1. C in Fd-3m, #227, point defect Mo_C, q = +1, spin S = 1/2: DFT-HSE06 (remark: rough, as its electronic state depends on the k-points) on-site force constant of Mo along the softest direction 33.2 eV/Å², on-site force constant of Mo along the intermediate principal axis 45.0 eV/Å², maximum principal value of the onsite force-constant tensor Φ_ii of the molybdenum atom 45.7 eV/Å²
2. Si-terminated TiSi(210) slab with TiBr4 adsorbed (bulk axes b < c < a): detailed balance with unit sticking on optB88-vdW//rev-vdW-DF2 (remark: the same calculation in rev-vdW-DF2 missed its lab check on binding energies) log10 k_des (s⁻¹) at 200 °C -8.4, log10 k_des (s⁻¹) at 300 °C -3.9, log10 k_des (s⁻¹) at 400 °C -0.9
3. amorphous indium gallium zinc oxide with an atomic ratio of In:Ga:Zn = 2:1:1, In atom (with a share of the trapped electrons; neighbours O at 2.15, 2.19, 2.41, 2.41 and 2.47 Å; nearest metal In at 2.86 Å; 1.87 Å from the defect) at an O vacancy (charge 0; the missing O was bonded to 3 In and 1 Ga; nearest metals In at 1.5 Å, In at 1.9 Å, Ga at 2.4 Å, In at 2.8 Å and Zn at 3.2 Å): HSE06 ΔSCF on r²SCAN geometries (remark: not checked against measurements; a learned potential made the glass; includes a lasting rearrangement of the glass) E_B(In 3d) − ⟨E_B(In 3d, defect-free film)⟩ 0.05 eV
4. a-Si3N4 with an areal density of 4.3 per nm² for NH2 and 4.3 per nm² for NH, reaction N-H* + Ru(EtCp)(dmpd) → N-Ru(EtCp)* + Hdmpd (Ru(EtCp)(dmpd) = (2,4-dimethylpentadienyl)(ethylcyclopentadienyl)ruthenium) at a full inhibitor layer of butanal (bound by butanal → C4H8O*; 0.9 per nm²), supercell area 1.16 nm², p_gas = 10 Pa: transition-state theory on HSE06-D3(BJ)//r²SCAN+rVV10 (remark: not checked against measurements; crowded by its periodic images; from a constrained structure, not a true saddle; its edge-sharing tetrahedra may be unusually reactive; one patch of a glass that a learned potential made; the slab has a lower form; with estimated vibrations) log10 of the site-normalized net reaction rate in s⁻¹ at 150 °C, with competing channels neglected -8.5, log10 of the site-normalized net reaction rate in s⁻¹ at 250 °C, with competing channels neglected -7.0, log10 of the site-normalized net reaction rate in s⁻¹ at 350 °C, with competing channels neglected -6.0
5. O2 as a molecular interstitial in a low-density model of amorphous InGaZnO4 at 5.53 g/cm³, site bordering a void, geometry at charge 0: spin-triplet O2, both O atoms without metal bonds: DD-PBE0 (remark: a learned potential made the glass; not checked against measurements, and a related check on crystals missed; one site in one model) effective electron correlation energy (U) -0.51 eV
6. rutile-phase TiO2 containing 2 Al in place of Ti and 1 vacant O site per 16 formula units, most stable configuration found, (110)-oriented film at 50% of the strain needed to lattice-match SnO2, Cm symmetry, axes of the ideal rutile cell (a ≤ b): DFT (LDA) (remark: not checked against measurements; the rutile cell can't hold a distortion that may lower it; for one orientation of the dopants; undoped rutile TiO2 comes out much too soft; includes local shifts around the defects) average Ti polar off-centering along a 0.034 angstrom, polar displacement parallel to b averaged over titanium sites 0.034 angstrom, site-averaged Ti polar displacement δ_c 0.091 angstrom
7. third transition state in the aqueous cleavage of the Ge-Si bond of Ge(SiH3)F2-SiH3 (a cluster model of SiGe) by F⁻, 3 further explicit waters, etchant at 1 mol/L, associative path; at this point: Ge-Si breaks: ωB97M-V/SMD//B3LYP-D4 Ge-Si Wiberg bond order (bond to the leaving group) 0.14, charge of the central Ge in Knizia's intrinsic atomic orbital scheme 1.39 e, charge of the departing Si atom in the intrinsic atomic orbital basis -0.26 e
8. SiHI2 + H2O abstraction channel of the gas-phase SiH2I2 + OH reaction: ωB97X-D3(BJ) molar reaction entropy Δ_rS at T = 298 K and p = 1 bar 14.4 J/(mol K), ΔZPE of reaction 9.3 kJ/mol
9. the gas-phase reaction TiCp2(NMe2)2 → TiCp2(NMe2) + NMe2: ωB97M-V//PBE0-D3(BJ) (remark: not checked against measurements) bond strength as the dissociation enthalpy at T = 298 K 156.8 kJ/mol, Δ_rG (298 K, 1 bar) 97 kJ/mol, Δ_rG (500 K, 1 bar) 57 kJ/mol, Δ_rG (700 K, 1 bar) 18 kJ/mol
10. amorphous indium gallium zinc oxide with an atomic ratio of In:Ga:Zn = 3:2:1, In atom (bonded to 5 O and 1 H; to 6 O without the defect; 1.95 Å from the defect) at interstitial H (charge -1; as H on metal; nearest metals Ga at 1.8 Å, In at 2.0 Å, Zn at 2.4 Å, In at 2.5 Å and Ga at 2.8 Å): HSE06 on r²SCAN geometries (remark: such values missed their lab check, which had only other elements; a learned potential made the glass; usually not the lowest form at this charge; includes a lasting rearrangement of the glass; the sign means little, as η is near 1) QCC C_Q for In-115 213 MHz
11. Bi⁺ + SiH3⁻ ion-pair channel in electron collisions with gas-phase Bi(SiH3): ωB97M-V//ωB97X-D3(BJ) (remark: not checked against measurements; an atom's spin-orbit lowering may be too small) E_th (thermochemical, 0 K) 7.84 eV
12. aqueous-phase Si–O bond scission by H3PO4 + H3O⁺ in the SiO2 model cluster Si(OH)3-OSi(OH)3, associative reaction path, 1 M etchant as a preformed complex, 3 added explicit waters: r²SCAN-D4/SMD//B3LYP-D4 (remark: this method missed its lab check) Gibbs free energy of association of the separated reactants into the reactant complex at 25 °C 5.3 kJ/mol, ΔG at 25 °C from the separated reactants to the first transition state (Si–O bond formation with hydrogen transfer) 49.1 kJ/mol, G(adduct intermediate) − G(separated reactants) at 25 °C 25.3 kJ/mol, Gibbs energy change from the separated reactants to transition state 2 (Si–O bond scission accompanied by 2 hydrogen transfers) at 25 °C 50.8 kJ/mol, Gibbs free energy of the product complex relative to the separated reactants at 25 °C 17.8 kJ/mol